{"formula": "In3Al3P4As2", "sg": "P3m1", "case": "neutral indium vacancy (V(In)) (site 1 of 3), supercell size: 36 atoms", "xc": "DFT-r2SCAN", "mean radial shift ⟨Δr⟩ of the defect's first neighbours (negative if inward) [Å]": -0.263, "max. displacement of host atoms [Å]": 0.265}
{"formula": "Zr6PtIn", "sg": "Pm-3", "case": "neutral indium vacancy (V(In)), supercell size: 32 atoms", "xc": "DFT-r2SCAN", "mean radial shift ⟨Δr⟩ of the defect's first neighbours (negative if inward) [Å]": -0.003, "max. displacement of host atoms [Å]": 0.008}
{"formula": "TiMo2Al2", "sg": "P4/mbm", "case": "neutral Ti vacancy, 30-atom cell", "xc": "DFT-r2SCAN", "mean radial shift ⟨Δr⟩ of the defect's first neighbours (negative if inward) [Å]": -0.241, "max. displacement of host atoms [Å]": 0.248}
{"formula": "FrLiMgTe2", "sg": "I-4m2", "case": "neutral magnesium antisite on the lithium site (Mg(Li)), supercell size: 25 atoms", "xc": "DFT-r2SCAN", "mean radial shift ⟨Δr⟩ of the defect's first neighbours (negative if inward) [Å]": -0.020, "max. displacement of host atoms [Å]": 0.089}
{"formula": "NiAg5Cu6Sn4", "sg": "Pm", "case": "neutral Ag-on-Cu antisite (next to 2 Ag, 4 Cu, 2 Ni and 4 Sn), 32-atom cell", "xc": "DFT-PBEsol", "mean radial shift ⟨Δr⟩ of the defect's first neighbours (negative if inward) [Å]": 0.054, "max. displacement of host atoms [Å]": 0.097}
{"formula": "In5Sn2", "sg": "C2/m", "case": "neutral tin vacancy (V(Sn)), supercell size: 28 atoms", "xc": "DFT-r2SCAN", "mean radial shift ⟨Δr⟩ of the defect's first neighbours (negative if inward) [Å]": -0.093, "max. displacement of host atoms [Å]": 0.256}
{"formula": "Zr3GaO", "sg": "Cmcm", "case": "neutral Zr vacancy (14-fold site), 30-atom cell", "xc": "DFT-r2SCAN", "remark": "doubtful: a label or description may not fit the structure that was computed", "mean radial shift ⟨Δr⟩ of the defect's first neighbours (negative if inward) [Å]": 0.107}
{"formula": "Sc2HfNiCu2Al3", "sg": "Cm", "case": "neutral nickel antisite on the copper site (Ni(Cu)), supercell size: 27 atoms", "xc": "DFT-r2SCAN", "mean radial shift ⟨Δr⟩ of the defect's first neighbours (negative if inward) [Å]": -0.036, "max. displacement of host atoms [Å]": 0.064}
{"formula": "Al7As4Sb3", "sg": "Imm2", "case": "neutral aluminum vacancy (V(Al)) (site 1 of 4), supercell size: 28 atoms", "xc": "DFT-r2SCAN", "mean radial shift ⟨Δr⟩ of the defect's first neighbours (negative if inward) [Å]": -0.275, "max. displacement of host atoms [Å]": 0.711}
{"formula": "Ba2InGa7", "sg": "P-4m2", "case": "neutral barium vacancy (V(Ba)), supercell size: 30 atoms", "xc": "DFT-r2SCAN", "mean radial shift ⟨Δr⟩ of the defect's first neighbours (negative if inward) [Å]": -0.059, "max. displacement of host atoms [Å]": 0.116}
{"formula": "Mg5ZnO6", "sg": "R32", "case": "neutral magnesium vacancy (V(Mg)) (site 1 of 2), supercell size: 48 atoms", "xc": "DFT-r2SCAN", "mean radial shift ⟨Δr⟩ of the defect's first neighbours (negative if inward) [Å]": 0.187, "max. displacement of host atoms [Å]": 0.211}
{"formula": "In5Al3Sb8", "sg": "Cm", "case": "neutral Sb vacancy (site 5 of 8), 48-atom cell", "xc": "DFT-PBEsol", "mean radial shift ⟨Δr⟩ of the defect's first neighbours (negative if inward) [Å]": -0.567, "max. displacement of host atoms [Å]": 0.640}